Computed values

Compound  System  Theory  Remark  Result
amorphous SiO2 with 4.1 OH per nm²  band of the C-C stretch of CH bonded to two C and Hf (the lower in wavenumber of 2 such; one mode per cell) at the reacting site after the step O-H* + O-Hf(C5H5)(NMe2)2* → (O)2Hf(C5H5)(NMe2)* + HNMe2 (earlier: HfCp(NMe2)3 binds at O-H and loses NMe2 as HNMe2), 1.5 nm² cell  rev-vdW-DF2  one small patch, and a learned potential made the glass; the product may have lower forms  mean bond length ⟨r⟩ of the stretching bonds 1.422 Å
amorphous InGaZnO4 with a surface OH density of 6.9 nm⁻²  band of the O-H stretch of OH bonded to Ga and In (one mode per cell) at the reacting site before the step O-HfCl3* + H2O → O-HfCl2(OH)* + HCl (earlier: HfCl4 binds at O-H and loses Cl as HCl), 1.2 nm² surface cell  r²SCAN+rVV10  one small patch, and a learned potential made the glass; other bonds also changed, which the equation doesn't show  mean bond length ⟨r⟩ of the stretching bonds 0.965 Å; axial component of the bond's Cartesian interatomic force constant 48.7 eV/Å²
β-Si3N4(0001) with 6.0 NH2/nm² and 6.0 NH/nm²  band of the N-H stretch of weakly hydrogen-bonded NH bonded to Hf and Si (one mode per cell) at the reacting site before the step N-Hf(NH2)(NMe2)2* + NH3 → N-Hf(NH2)2(NMe2)* + HNMe2 (earlier: Hf(NMe2)4 binds at N-H and loses NMe2 as HNMe2, then NH3 replaces the grafted group's NMe2 with NH2, releasing HNMe2), 1.5 nm² surface cell  r²SCAN+rVV10  -  mean bond length ⟨r⟩ of the stretching bonds 1.013 Å; axial component of the bond's Cartesian interatomic force constant 41.5 eV/Å²; H···N hydrogen-bond length 2.47 Å
Si(100)-(2×1), with one H on each dimer atom  band of the O-C stretch of CH3 bonded to O (mixed with the C-C stretch of CH2 bonded to C and Si; 3 modes per cell) at the reacting site after the step Si-H* + Si(nPr)(OMe)3 → Si-Si(nPr)(OMe)2* + MeOH, 1.2 nm² cell  rev-vdW-DF2  the product may have lower forms  mean bond length ⟨r⟩ of the stretching bonds 1.428 Å